First-principles data

formula	symmetry	case	theory	remark	surface energy [J/m²]
Pd5Se4 (10-1) surface	P21/c	-	RPBE	-	0.40
Sc5Te8 (20-1) surface	C2/m	-	r2SCAN+rVV10	-	0.55
Ba3Bi4O12	Im-3m	(211) surface	DFT (r2SCAN)	-	0.84
TiPd2Cu (012) surface	Pmmn	-	DFT (r2SCAN)	-	1.99
Sr16Co7ScNb8O48 (100) surface	Fm-3m	no spin	DFT (r2SCAN)	-	1.32
InSbS4	P2/m	(001) surface	r2SCAN+rVV10	-	0.15
AgP15 (2-21) surface	P-1	-	r2SCAN+rVV10	-	0.24
ZrNbAl6 (112) surface	P4/mmm	-	r2SCAN+rVV10	-	1.87
KCo(C2H8N2)(CO3)2·H2O	P2/c	(001) surface, no spin	r2SCAN+U+rVV10	-	0.31
HoZr3Ir2 (102) surface	Pmc21	-	DFT (r2SCAN)	-	1.72
SrPdTeO6	P312	(0001) surface	DFT (r2SCAN)	may be polar	1.85
Mn4Fe3Al (112) surface	Cm	-	DFT (r2SCAN)	-	1.87